First-principles data

LaOs4As12 (Im-3) / DFT (r2SCAN) / reflectivity at 450 nm: 48 % / reflectivity at 550 nm: 45 % / reflectivity at 633 nm: 45 % / reflectivity at 650 nm: 46 %